First-principles data

bare Mo(110), surface Mo atom (bonded to 10 Mo, and to C of the adsorbate; level with the adsorbate-free surface's top heavy atom; one of 3 alike) beside the adsorbed product of the step SiMe3* → SiMe2* + Me* (earlier: SiMe3(NMe2) dissociates at its bond to NMe2), coverage 0.89 per nm²
functional: r²SCAN+rVV10
remark: the product may have lower forms
smallest bond length d(Mo–Mo): 2.65 Å
maximum Mo–Mo bond length: 3.15 Å
Mo–C bond length to the adsorbate: 2.45 Å

4H-SiC (P63mc), Cl on C's site, on the hexagonal site of C, net spin 0 μB at charge +3 and 1 μB at charge +2, in a metastable form at charge +3
functional: DFT (r2SCAN)
remark: such energies were too low in their lab check
vertical optical emission energy, conduction band to defect, charge +3 before capture: 0.95 eV
optical ionization energy (vertical) for electron detrapping from charge +2: 1.90 eV
Eem^vert (h⁺ capture, initial q = +2): 0.71 eV
E_opt (vertical), hole photoionization to the valence band from charge +3: 1.66 eV